DFT results

monoclinic ordered Ta0.5Nb0.5P (Pc, #7), (010) face, 14.1 Å film by r²SCAN → electron affinity (EA) 3.90 eV
orthorhombic Al2GaPAs2 (Imm2, #44), (100) face, 7.9 Å film by GGA-PBE → electron affinity (EA) 4.21 eV
w-AlN, (10-10) face, 16.2 Å film by HSE06@PBE → electron affinity (EA) 2.50 eV; vs measured: AlN (P63mc): electron affinity 1.9 eV
monoclinic InSb3Te6 (Pm, #6), atomically thin sheet, 2 layers by DFT-LDA (remark: doubtful) → electron affinity (EA) 4.72 eV
c-BP, (110) face, 6.4 Å film by GGA-PBEsol → electron affinity (EA) 5.23 eV
marcasite FeS2 (Pnnm, #58), (001) face, 8.5 Å film by r²SCAN (remark: doubtful) → electron affinity (EA) 4.99 eV
AuLiTe4 (P2/c), (010) surface, 8.8 Å film by GGA-PBE → electron affinity (EA) 3.58 eV
tetragonal SnPbS2 (P4/mmm, #123), (110) face, 11.7 Å film by GGA-PBE → electron affinity (EA) 3.13 eV